First-principles data

According to ωB97M-V//PBE0-D3(BJ), the gas-phase reaction Be(OiPr)2 → Be(OiPr) + OiPr (remark: not checked against measurements) has a bond dissociation enthalpy (BDE) at 298 K of 522.7 kJ mol⁻¹, a reaction free energy at 298 K and 1 bar of 471 kJ mol⁻¹, a reaction free energy at 500 K and 1 bar of 433 kJ mol⁻¹ and a reaction free energy at 700 K and 1 bar of 395 kJ mol⁻¹.